Computed values

## t-HfO2 (112) slab in vacuum (P42/nmc, 8 cation layers), Miller indices referred to a 3.6 × 3.6 × 5.2 Å cell, 1 HF adsorbed per 36 Å² surface cell on each side
HSE06 on r²SCAN+rVV10 geometries results
remark: not checked against measurements; the bare film is only metastable; it may have no barrier to the lower form; only metastable
energy change from the bare film (per HF taken up, negative if favorable): -3.091 eV

## t-Hf0.5Zr0.5O2 (110) slab in vacuum (P42/nmc, 6 cation layers), indices based on a 3.6 × 3.6 × 5.2 Å unit cell, alternating Hf/Zr layers, 2 extra O (peroxo) per 26 Å² on each side
LDA on r²SCAN+rVV10 geometries results
remark: not checked against measurements; the bare film is only metastable; it may have no barrier to the lower form; only metastable
energy change from the bare film (per O added as a peroxide, taking up O2, negative if favorable): -0.534 eV

## slab model of the antipolar orthorhombic Pbca ZrO2 (001) surface (free-standing, 6 cation layers), Miller indices referred to a 10.1 × 5.3 × 5.1 Å cell, 5 H2O adsorbed per 53 Å² surface cell on each side
PBEsol on r²SCAN+rVV10 geometries results
remark: the same calculation in r2SCAN+rVV10 missed its lab check; the bare film is only metastable
energy change from the bare film (per H2O taken up, negative if favorable): -1.423 eV